Within EAM (force field), Ta6Al7 in R-3m is found to have a bulk modulus of 126 GPa.

Within PET-MAD-S 1.6+D3(BJ) (machine-learned potential), C14H4F6N4 in P-1 is found to have a bulk modulus of 10 GPa.

Within GGA-PBEsol, BaHfAs2O8 in P-3m1 is found to have a bulk modulus of 64 GPa.

B4NP2As in Pm was studied in PET-OMAD-S (machine-learned potential), where its bulk modulus equals 177 GPa.

YZr3N4 in P63/mmc was studied in PET-OMAD-S (machine-learned potential), where its bulk modulus equals 216 GPa.

Within GGA-PBEsol, Hf2Se3 in C2/m (cell parameters taken from Hf2S3) is found to have a bulk modulus of 134 GPa.

TiTa4 in Fmmm was studied in MACE-MPA-0 (machine-learned potential), where its bulk modulus equals 165 GPa.

Within DFT-LDA, RbPbBi in P63mc is found to have a bulk modulus of 24 GPa.

HfRh4Ag2Si in P4/mmm was studied in HSE06 hybrid DFT, where its bulk modulus equals 204 GPa.

Within PET-OMat-S (machine-learned potential), Pb2MnNSb in P4/mmm (remark: not the ground state) is found to have a bulk modulus of 53 GPa.

Rb4CuAgP2 in Cm was studied in PET-OMat-S (machine-learned potential), where its bulk modulus equals 18 GPa.

ZnSiPAs in Cc was studied in r2SCAN meta-GGA, where its bulk modulus equals 86 GPa.

YFe2CoC in P4/mmm was studied in SevenNet-l3i5 (machine-learned potential) (remark: doubtful: the cell is unstable against strain in DFT), where its bulk modulus equals 233 GPa.

K2HgSnS4 in C2 was studied in MACE-MPA-0 (machine-learned potential), where its bulk modulus equals 19 GPa.

Within PET-MAD-S 1.6+D3(BJ) (machine-learned potential), Ga2IBr in C2/m is found to have a bulk modulus of 16 GPa.

Heusler TiFe2Sn was studied in GGA-PBEsol, where its bulk modulus equals 208 GPa.

Within PET-OMat-S (machine-learned potential), MoGa12 in Im-3 is found to have a bulk modulus of 9 GPa.

Nb3Se4 in P63/m was studied in PET-OMat-S (machine-learned potential), where its bulk modulus equals 74 GPa.

Within PET-MAD-S 1.6+D3(BJ) (machine-learned potential), In5Ga3Se7S in P3m1 is found to have a bulk modulus of 31 GPa.

Within r2SCAN meta-GGA, MoWB in P4/mbm is found to have a bulk modulus of 324 GPa.

Within HSE06 hybrid DFT, Ag4Sn in C2/m is found to have a bulk modulus of 83 GPa.

LaIrSiP in P4/nmm was studied in GGA-PBEsol, where its bulk modulus equals 119 GPa.

YMnPtP2 in I-4m2 was studied in MACE-MPA-0 (machine-learned potential), where its bulk modulus equals 130 GPa.

HgCdSTe in R3m was studied in PET-MAD-S 1.6 (machine-learned potential), where its bulk modulus equals 45 GPa.